With r2SCAN meta-GGA, we obtain for orthorhombic La3Fe2Cu2Si4 in Immm a bulk modulus of 93 GPa.

With r2SCAN meta-GGA, we obtain for tetragonal Ti2Rh2Sn in P4/mbm a bulk modulus of 171 GPa.

Calculations on tetragonal ScPtIn5 in P4/mmm with r2SCAN meta-GGA yield a bulk modulus of 79 GPa.

Calculations on TiCuZn6 in P4/mmm with r2SCAN meta-GGA yield a bulk modulus of 111 GPa.

Calculations on ZrFe4B2 in P42/mnm with r2SCAN meta-GGA yield a bulk modulus of 186 GPa.

Calculations on tetragonal Hf5Mn4Zn in P4/mmm with r2SCAN meta-GGA yield a bulk modulus of 116 GPa.

Calculations on triclinic C12H12Cl2CoN2 in P-1 with r2SCAN+rVV10 yield a bulk modulus of 16 GPa.

Calculations on orthorhombic Dy2ReB6 in Pbam with r2SCAN meta-GGA yield a bulk modulus of 216 GPa.